First-principles data

## ordered In$_{0.5}$Ga$_{0.5}$Bi (space group C2/m)
GGA-PBEsol results
atomic volume: 27.2 Å^3/atom

## La$_2$Co$_3$RhPt$_6$ (space group C2/m)
HSE results
remark: not the ground state; doubtful: the cell isn't fully relaxed
atomic volume: 17.9 Å^3/atom

## ordered Mg$_{0.4}$Zn$_{0.6}$S (space group Imm2)
r²SCAN+D4 results
atomic volume: 20.5 Å^3/atom

## YFeIrSi$_2$ (space group I$\bar{4}$m2)
SevenNet-l3i5 (machine-learned potential) results
atomic volume: 15.9 Å^3/atom

## Pb6SeS5 (space group P-62m)
MACE-MPA-0 (machine-learned potential) results
atomic volume: 28.1 Å^3/atom

## LaTlI (space group P$\bar{3}$m1)
SevenNet-0+D3(BJ) (machine-learned potential) results
atomic volume: 36.1 Å^3/atom

## Mn$_4$Fe$_8$CoNi (space group C2)
r²SCAN results
atomic volume: 12.6 Å^3/atom

## Ga$_2$Al$_3$O$_8$ (space group C2/m)
r²SCAN+rVV10 results
atomic volume: 9.7 Å^3/atom

## ordered Hf$_{1.5}$Ti$_{0.5}$CrSi$_2$ (space group Amm2)
r²SCAN results
atomic volume: 15.5 Å^3/atom

## BiSbIn$_2$O$_6$ (space group R3)
MACE-MPA-0 (machine-learned potential) results
atomic volume: 15.4 Å^3/atom

## La$_2$PdPtGa$_4$Al$_8$ (space group I4/mmm)
PBEsol+SOC results
atomic volume: 18.6 Å^3/atom

## Ta3TiMo5 (space group Cm)
GGA-PBEsol results
atomic volume: 16.0 Å^3/atom

## chalcopyrite CdSnAs2 (space group I-42d)
GGA-PBEsol results
atomic volume: 27.9 Å^3/atom

## Cs2AuBr7 (space group I4/mmm)
PET-OMAD-S+D3(BJ) (machine-learned potential) results
atomic volume: 33.2 Å^3/atom

## Pb$_2$FeNbO$_6$ (space group Fm$\bar{3}$m)
CHGNet 0.3.0 (machine-learned potential) results
atomic volume: 13.3 Å^3/atom

## ordered In$_{0.375}$Ga$_{0.125}$Al$_{0.5}$Sb$_{0.875}$As$_{0.125}$ (space group Pm)
MACE-MPA-0 (machine-learned potential) results
atomic volume: 31.2 Å^3/atom